Computed values

compound & space group & case & functional & remark & ΔE$_f$ [eV] \\
\hline
Hf$_3$N$_8$Ti$_2$Zr$_3$ & Cm & neutral vacant N site (next to 2 Hf, 2 Ti and 2 Zr), 48-atom supercell, referenced to the pure elements & OFR2 & doubtful: it includes the strain energy of another functional's geometry & 3.55 \\
Sr2ZnAsBi & P21/m & neutral Ar interstitial, 30-atom cell, from the pure elements & DFT (r2SCAN) & - & 1.85 \\
MgCd6ZnSe8 & I-4m2 & neutral O interstitial, 32-atom cell, from the pure elements & DFT (LDA) & doubtful: it includes the strain energy of another functional's geometry & -0.85 \\
AuInTe$_2$ & - & neutral antisite Te on the In sublattice in a sheet, 32-atom supercell, referenced to the pure elements & DFT (PBEsol) & - & 2.08 \\
B$_2$CuO$_6$Sn & P$\bar{1}$ & neutral vacant O site (site 2 of 3), 30-atom supercell, referenced to the pure elements & vdW-DF-cx & doubtful: it includes the strain energy of another functional's geometry & 5.04 \\
Ti4TaN4 & I4/m & neutral Ti vacancy, 36-atom cell, from the pure elements & DFT (PBEsol) & - & 4.01 \\
Ir$_3$La$_2$PtSn$_4$ & P$\bar{4}$m2 & neutral vacant La site, 30-atom supercell, referenced to the pure elements & hybrid DFT (HSE06) & doubtful: it includes the strain energy of another functional's geometry & 4.79 \\
Cd5ZnS3Se3 & Cm & neutral Cd vacancy (site 2 of 5), 24-atom cell, from the pure elements & DFT (r2SCAN) & - & 3.89 \\